Computed values

MgGa2SnN4 in No. 121 by HSE06 → elastic constant C13 134.4 GPa, elastic constant C33 239.8 GPa, elastic constant C44 126.4 GPa, Poisson's ratio (Hill average) 0.279, longitudinal speed of sound in a polycrystal 7.076 km/s, transverse speed of sound in a polycrystal 3.919 km/s
IrNiCu2 in No. 99 by PBEsol → elastic constant C13 189.3 GPa, elastic constant C33 243.3 GPa, elastic constant C44 130.0 GPa, Drude plasma energy (mean over directions) 5.093 eV, Drude plasma energy (in the basal plane) 5.572 eV, Drude plasma energy (along c) 3.966 eV
Ba2Sr2P2O in I4/mmm by PBEsol → elastic constant C13 24.40 GPa, elastic constant C33 95.27 GPa, elastic constant C44 21.59 GPa, Poisson's ratio (Hill average) 0.250, longitudinal speed of sound in a polycrystal 4.501 km/s, transverse speed of sound in a polycrystal 2.598 km/s
ordered AlP0.5As0.5 in No. 160 by PBEsol → elastic constant C13 42.13 GPa, elastic constant C33 153.5 GPa, elastic constant C44 37.61 GPa, Poisson's ratio (Hill average) 0.272, Vickers hardness (empirical estimate) 6.449 GPa, longitudinal speed of sound in a polycrystal 6.662 km/s
Cs2CaMgSb2 in No. 115 by PBEsol → elastic constant C13 12.04 GPa, elastic constant C33 28.06 GPa, elastic constant C44 6.99 GPa, Poisson's ratio (Hill average) 0.265, longitudinal speed of sound in a polycrystal 2.856 km/s, transverse speed of sound in a polycrystal 1.616 km/s
BaCa2La in No. 123 by PBEsol → elastic constant C13 15.10 GPa, elastic constant C33 20.41 GPa, elastic constant C44 18.43 GPa, Poisson's ratio (Hill average) 0.255, longitudinal speed of sound in a polycrystal 3.001 km/s, transverse speed of sound in a polycrystal 1.720 km/s
InAl3N2P2 in P3m1 by HISS → elastic constant C13 73.07 GPa, elastic constant C33 265.1 GPa, elastic constant C44 53.48 GPa, Poisson's ratio (Hill average) 0.288, Vickers hardness (empirical estimate) 9.321 GPa, longitudinal speed of sound in a polycrystal 7.536 km/s
Tl3BiSe3 in No. 160 by PBEsol → elastic constant C13 19.26 GPa, elastic constant C33 26.26 GPa, elastic constant C44 8.36 GPa, Poisson's ratio (Hill average) 0.335, longitudinal speed of sound in a polycrystal 2.004 km/s, transverse speed of sound in a polycrystal 0.999 km/s
KCaSb in No. 129 by rVV10 → elastic constant C13 14.60 GPa, elastic constant C33 33.76 GPa, elastic constant C44 5.93 GPa, Poisson's ratio (Hill average) 0.297, longitudinal speed of sound in a polycrystal 3.352 km/s, transverse speed of sound in a polycrystal 1.800 km/s
ZnTl2SiP4 in No. 121 by WC → elastic constant C13 52.32 GPa, elastic constant C33 96.35 GPa, elastic constant C44 45.83 GPa, Poisson's ratio (Hill average) 0.281, longitudinal speed of sound in a polycrystal 4.444 km/s, transverse speed of sound in a polycrystal 2.451 km/s
RbLi2ScSb2 in P-3m1 by SG4 → elastic constant C13 11.68 GPa, elastic constant C33 40.61 GPa, elastic constant C44 14.83 GPa, Poisson's ratio (Hill average) 0.219, longitudinal speed of sound in a polycrystal 3.689 km/s, transverse speed of sound in a polycrystal 2.213 km/s
Al2GeSe in No. 122 by PBEsol → elastic constant C13 45.32 GPa, elastic constant C33 91.63 GPa, elastic constant C44 39.44 GPa, Poisson's ratio (Hill average) 0.281, longitudinal speed of sound in a polycrystal 5.296 km/s, transverse speed of sound in a polycrystal 2.921 km/s
Sr4P2BrI in No. 166 by PBEsol → elastic constant C13 19.55 GPa, elastic constant C33 47.09 GPa, elastic constant C44 19.50 GPa, Poisson's ratio (Hill average) 0.244, longitudinal speed of sound in a polycrystal 3.831 km/s, transverse speed of sound in a polycrystal 2.228 km/s
In2BiSe in No. 166 by LDA → elastic constant C13 48.64 GPa, elastic constant C33 76.69 GPa, elastic constant C44 31.86 GPa, Poisson's ratio (Hill average) 0.344, longitudinal speed of sound in a polycrystal 3.231 km/s, transverse speed of sound in a polycrystal 1.574 km/s
Y2CdCu in P4/mmm by HSE06 → elastic constant C13 46.70 GPa, elastic constant C33 94.65 GPa, elastic constant C44 41.12 GPa, Poisson's ratio (Hill average) 0.275, longitudinal speed of sound in a polycrystal 4.154 km/s, transverse speed of sound in a polycrystal 2.314 km/s
V2PtGa in No. 123 by PBEsol → elastic constant C13 176.2 GPa, elastic constant C33 291.3 GPa, elastic constant C44 102.4 GPa, Drude plasma energy (mean over directions) 5.173 eV, Drude plasma energy (in the basal plane) 5.655 eV, Drude plasma energy (along c) 4.038 eV
ordered LaIn0.5Al0.5 in No. 123 by PBEsol → elastic constant C13 47.37 GPa, elastic constant C33 67.65 GPa, elastic constant C44 45.62 GPa, Drude plasma energy (mean over directions) 2.966 eV, Drude plasma energy (in the basal plane) 3.001 eV, Drude plasma energy (along c) 2.895 eV
Ga3Al4Sb7 in No. 160 by PBEsol → elastic constant C13 27.53 GPa, elastic constant C33 103.8 GPa, elastic constant C44 26.50 GPa, Poisson's ratio (Hill average) 0.262, Vickers hardness (empirical estimate) 4.525 GPa, longitudinal speed of sound in a polycrystal 4.399 km/s
EuLaZn3In in No. 156 by PBEsol → elastic constant C13 32.01 GPa, elastic constant C33 32.08 GPa, elastic constant C44 22.89 GPa, largest spin moment on one atom 6.801 μB, Poisson's ratio (Hill average) 0.257, longitudinal speed of sound in a polycrystal 3.168 km/s
Mg2Zn3S4Se in No. 160 by PBEsol → elastic constant C13 42.07 GPa, elastic constant C33 117.9 GPa, elastic constant C44 18.49 GPa, Poisson's ratio (Hill average) 0.338, longitudinal speed of sound in a polycrystal 5.259 km/s, transverse speed of sound in a polycrystal 2.604 km/s
Sr3S2Se in No. 164 by PBEsol → elastic constant C13 34.15 GPa, elastic constant C33 83.07 GPa, elastic constant C44 41.44 GPa, Poisson's ratio (Hill average) 0.234, longitudinal speed of sound in a polycrystal 4.807 km/s, transverse speed of sound in a polycrystal 2.833 km/s
CuCd2GaTe4 in No. 82 by LDA → elastic constant C13 43.20 GPa, elastic constant C33 67.51 GPa, elastic constant C44 28.22 GPa, Poisson's ratio (Hill average) 0.324, longitudinal speed of sound in a polycrystal 3.623 km/s, transverse speed of sound in a polycrystal 1.847 km/s
MnTe2 (manganese ditelluride) in No. 194 by rVV10 (remark: not the ground state) → elastic constant C13 23.53 GPa, elastic constant C33 42.14 GPa, elastic constant C44 11.19 GPa, largest spin moment on one atom 3.309 μB, Poisson's ratio (Hill average) 0.303 [experimental value: MnTe2 (cubic, Pa-3): ordered moment = 5 μB (for Mn, 4.2 K)]
ScInN2 in R3m by PBEsol → elastic constant C13 91.66 GPa, elastic constant C33 232.7 GPa, elastic constant C44 40.07 GPa, Poisson's ratio (Hill average) 0.349, longitudinal speed of sound in a polycrystal 6.256 km/s, transverse speed of sound in a polycrystal 3.013 km/s
CsRbNa2S2 in No. 99 by WC → elastic constant C13 18.26 GPa, elastic constant C33 34.40 GPa, elastic constant C44 10.53 GPa, Poisson's ratio (Hill average) 0.281, longitudinal speed of sound in a polycrystal 3.555 km/s, transverse speed of sound in a polycrystal 1.963 km/s
Mg2SnSiAs4 in No. 82 by BEEF-vdW → elastic constant C13 40.54 GPa, elastic constant C33 66.97 GPa, elastic constant C44 35.34 GPa, Poisson's ratio (Hill average) 0.285, longitudinal speed of sound in a polycrystal 4.679 km/s, transverse speed of sound in a polycrystal 2.566 km/s
LaSbO4 (lanthanum orthoantimonate) in No. 88 by PBEsol → elastic constant C13 76.05 GPa, elastic constant C33 166.9 GPa, elastic constant C44 33.51 GPa, Poisson's ratio (Hill average) 0.390, longitudinal speed of sound in a polycrystal 5.000 km/s, transverse speed of sound in a polycrystal 2.123 km/s
KGaSiS4 in No. 82 by PBEsol → elastic constant C13 15.89 GPa, elastic constant C33 31.87 GPa, elastic constant C44 11.22 GPa, Poisson's ratio (Hill average) 0.265, longitudinal speed of sound in a polycrystal 4.136 km/s, transverse speed of sound in a polycrystal 2.337 km/s
KGaGeS4 in No. 82 by vdW-DF2 → elastic constant C13 15.51 GPa, elastic constant C33 28.76 GPa, elastic constant C44 12.80 GPa, Poisson's ratio (Hill average) 0.266, longitudinal speed of sound in a polycrystal 3.868 km/s, transverse speed of sound in a polycrystal 2.184 km/s
NiCu2Si in No. 119 by r²SCAN → elastic constant C13 184.9 GPa, elastic constant C33 216.0 GPa, elastic constant C44 92.79 GPa, Poisson's ratio (Hill average) 0.377, longitudinal speed of sound in a polycrystal 5.709 km/s, transverse speed of sound in a polycrystal 2.541 km/s
Sc2O2Se in P-3m1 by PBEsol → elastic constant C13 89.06 GPa, elastic constant C33 237.7 GPa, elastic constant C44 89.34 GPa, Poisson's ratio (Hill average) 0.271, longitudinal speed of sound in a polycrystal 7.061 km/s, transverse speed of sound in a polycrystal 3.960 km/s
BaSrF2 in R-3m by PBEsol → elastic constant C13 23.93 GPa, elastic constant C33 64.20 GPa, elastic constant C44 16.88 GPa, Poisson's ratio (Hill average) 0.311, longitudinal speed of sound in a polycrystal 3.856 km/s, transverse speed of sound in a polycrystal 2.020 km/s